Computed values

V₂W [Fd-3m, cubic], neutral antisite vanadium on the tungsten sublattice, 24-atom cell
functional: HSE06
density of states within about 0.4 eV of the Fermi level: 0.366 states/eV per atom

Ba₂Ta₅O₉ [P4/mmm, tetragonal], point defect N_O (site 1 of 4), 1 in 18
functional: TM
density of states within about 0.4 eV of the Fermi level: 0.168 states/eV per atom

MgLa₂NbO₆ [R-3, rhombohedral], point defect N_O, 1 in 18
functional: r2SCAN
density of states within about 0.4 eV of the Fermi level: 0.220 states/eV per atom

Ti₂VCN₂(110) [I4/mmm, tetragonal], 8.3 Å film
functional: PBEsol
surface energy: 1.56 J/m2